DFT results

compound, symmetry, case, method, result, experimental value
rock-salt MgSe, -, -, r2SCAN+rVV10, calculated density 4.23 g/cc; decomposition energy (negative if stable) -719 meV per atom; cohesive energy per atom 3.73 eV/atom, "density = 4.2 g/cm³ (rock salt); MgSe (phase not stated): cohesive energy = 662 kJ/mol, or 3.43 eV per atom (heats of formation)"
1T-Ta2CS2, -, -, vdW-DF3-opt2, calculated density 9.17 g/cc; decomposition energy (negative if stable) 16 meV per atom; total DOS at the Fermi energy 0.26 per eV per atom, -
Pr4Rh3Cu, Pmm2, -, r2SCAN+rVV10, calculated density 8.40 g/cc; decomposition energy (negative if stable) -2 meV per atom; total DOS at the Fermi energy 0.64 per eV per atom, -
Y3CuO6, P-1, -, DFT-r2SCAN, calculated density 5.50 g/cc; decomposition energy (negative if stable) 20 meV per atom; cohesive energy per atom 6.40 eV/atom, -
Ag3BiTe4, I-42m, -, r2SCAN+rVV10, calculated density 6.50 g/cc; decomposition energy (negative if stable) 135 meV per atom; cohesive energy per atom 2.75 eV/atom; total DOS at the Fermi energy 0.46 per eV per atom, -
BaSrMgTeO6, F-43m, -, DFT-r2SCAN, calculated density 6.08 g/cc; decomposition energy (negative if stable) 10 meV per atom; cohesive energy per atom 5.01 eV/atom, -
Ho2C2Se, C2/c, -, DFT-r2SCAN, calculated density 8.08 g/cc; decomposition energy (negative if stable) 33 meV per atom; total DOS at the Fermi energy 0.26 per eV per atom, -
alpha-NaFeO2-type SrHfN2, -, -, DFT-r2SCAN, calculated density 8.56 g/cc; cohesive energy per atom 6.03 eV/atom, -
Nb24Si48N, C2, spin polarization neglected, DFT-r2SCAN, calculated density 5.65 g/cc; cohesive energy per atom 5.75 eV/atom; total DOS at the Fermi energy 0.354 per eV per atom, -
Al35ZrN36, P3m1, -, DFT-r2SCAN, calculated density 3.37 g/cc; decomposition energy (negative if stable) 49 meV per atom; cohesive energy per atom 5.81 eV/atom, -
ScSbO3, R3m, -, r2SCAN+rVV10, calculated density 4.90 g/cc; decomposition energy (negative if stable) 72 meV per atom; cohesive energy per atom 5.70 eV/atom, -
Zr2BS, R-3m, -, r2SCAN+rVV10, calculated density 5.72 g/cc; decomposition energy (negative if stable) 23 meV per atom; cohesive energy per atom 6.72 eV/atom; total DOS at the Fermi energy 0.31 per eV per atom, -